Computed values

Task: estimate the r²SCAN result for tetragonal Al$_{2}$NbTi [P4/mmm, No. 123].
Answer: ε$_{2}$^inter(3 eV) 15 and ε$_{2}$^inter(5 eV) 7.8